Calculated properties

Task: estimate the DFT-r2SCAN result for F4 Ge1 Mg1 [Amm2, No. 38].
Answer: calculated minimum vertical band gap 4.931 eV

Task: estimate the SevenNet-0 (machine-learned potential) result for Ca2 Ga1 I1 O6 [R3, No. 146].
Answer: softest optical mode frequency at q = 0 (negative if unstable) 96.64 cm^-1

Task: estimate the DFT-HSE06 result for Al1 In2 N4 Sc1 [R3m, No. 160] (-1% biaxial strain in the (0001) plane).
Answer: calculated minimum vertical band gap 2.890 eV

Task: estimate the EAM (force field) result for L1₂-ordered Pt$_3$Ag (+0.8% biaxial strain in the (001) plane) (remark: without LO-TO splitting).
Answer: highest phonon wavenumber at q = 0 (without LO–TO splitting) 187 cm^-1

Q: What does DD-RSH-CAM give for As1 Mg1 Se3 [R-3, No. 148]?
A: The calculated energy gap is 2.77 eV.

Task: estimate the r2SCAN+rVV10+SOC result for Cd1 Ga1 In1 Sr1 Zn1 [C2, No. 5].
Answer: mean atomic volume 23.2 Å^3/atom

Task: estimate the optPBE-vdW result for Cu1 O2 Sr1 [P4/mmm, No. 123] (on the lattice of SrAgO2).
Answer: DOS near E$_F$ (about ±0.2 eV) 0.395 states/eV per atom and mean magnitude of the group velocity on the Fermi surface 3.700 10⁵ m/s

Q: What does PET-OMat-S (machine-learned potential) give for FeCo2Ga3 [P4/mmm]?
A: The mean atomic volume is 12.0 Å^3/atom.